First-principles data

[MACE-MPA-0 (machine-learned potential)] TaMoRuCo4Rh (space group Amm2), +3% uniaxial strain parallel to [100]: cell volume per atom = 13.0 Å³/atom